Calculated properties

Compound & Space group & Functional & Result \\
\hline
Ba$_{4}$Bi$_{2}$S & I4/mmm & r2SCAN shifted to the HSE06 gap+SOC & refractive index at long wavelengths 3.25; electronic permittivity 10.5; refractive index at 589 nm 3.32; birefringence at long wavelengths 0.264; birefringence at 589 nm 0.262; onset of direct absorption at 1 per μm 0.71 eV \\
CsK2UF8 & I4/mmm & r2SCAN+U shifted to the HSE06 gap & refractive index at long wavelengths 1.51; electronic permittivity 2.27; refractive index at 589 nm 1.52; birefringence at long wavelengths 0.004; birefringence at 589 nm 0.005; Abbe number 53 \\
Cs4HTeBr & I4mm & r2SCAN+rVV10 shifted to the HSE06 gap & refractive index at long wavelengths 1.85; electronic permittivity 3.43; refractive index at 589 nm 1.94; birefringence at long wavelengths 0.010; birefringence at 589 nm 0.008; Abbe number 10 \\
AlVF$_{5}$ & Immm & r2SCAN+U shifted to the HSE06 gap & refractive index at long wavelengths 1.43; electronic permittivity 2.05; refractive index at 589 nm 1.44; birefringence at long wavelengths 0.003; birefringence at 589 nm 0.003; Abbe number 96 \\
Tl$_{2}$U$_{3}$TiO$_{12}$ & R$\bar{3}$m & r2SCAN shifted to the HSE06 gap+SOC & refractive index at long wavelengths 2.11; electronic permittivity 4.44; refractive index at 589 nm 2.18; birefringence at long wavelengths 0.038; birefringence at 589 nm 0.031; Abbe number 19 \\
Gd(NO$_{3}$)$_{3}$ & P2$_{1}$/c & r2SCAN+rVV10 shifted to the HSE06 gap & refractive index at long wavelengths 1.70; electronic permittivity 2.90; refractive index at 589 nm 1.73; birefringence at long wavelengths 0.118; birefringence at 589 nm 0.126; Abbe number 38 \\
Cs$_{3}$YF$_{7}$ & Cm & r2SCAN shifted to the HSE06 gap & refractive index at long wavelengths 1.50; electronic permittivity 2.24; refractive index at 589 nm 1.52; birefringence at long wavelengths 0.094; birefringence at 589 nm 0.121; Abbe number 19 \\
LiTl$_{2}$V$_{3}$F$_{12}$ & R$\bar{3}$m & r2SCAN+U shifted to the HSE06 gap & refractive index at long wavelengths 1.60; electronic permittivity 2.55; refractive index at 589 nm 1.62; birefringence at long wavelengths 0.046; birefringence at 589 nm 0.047; Abbe number 41 \\